With HSE06, we obtain for O at an interstitial site in amorphous In-Ga-Zn oxide (In:Ga:Zn = 1:4:1 at. ratio) (at a site where it rests at charge 0 as a peroxide ion, with O bonded to Ga at 1.84 Å, Zn at 2.04 Å, and O bonded to In at 2.22 Å, Ga at 2.28 Å, Fermi level at the conduction band minimum, against ½O2) (remark: a learned potential made the glass; not checked against measurements, and a related check on crystals missed; a single hole may be bound too weakly; one site in one model; includes a lasting rearrangement of the glass; a lower form of another sort isn't counted) a formation energy (charge -1) of 0.14 eV.
With HISS, we obtain for a P atom occupying an O lattice site in alpha-Al₂O₃ (N↑ − N↓ equivalent to 0 μB at q = +3 and 1 μB at q = +2, higher-lying local minimum at q = +2) (remark: it has rearranged away from the named sites; one charge is never the lowest (negative U)) a mass-weighted displacement ΔQ between the charge states (+3/+2) of 4.05 amu^½ Å and a largest displacement of an atom between the charge states (+3/+2) of 0.61 Å.